DFT results

AgCrSeTe (space group R3m); vdW-DF-cx; electronic density of states near the Fermi level (within about 0.2 eV): 0.429 states/eV per atom; mean Fermi speed: 3.735 10⁵ m/s; spin polarisation near the Fermi level: 97.12 %; max. atomic spin moment m_s: 3.179 μB
La2Co3 (space group Cmce), (110) surface, 8.5 Å film; DFT-PBEsol; electronic density of states near the Fermi level (within about 0.2 eV): 1.017 states/eV per atom; spin polarisation near the Fermi level: -39.18 %; max. atomic spin moment m_s: 1.116 μB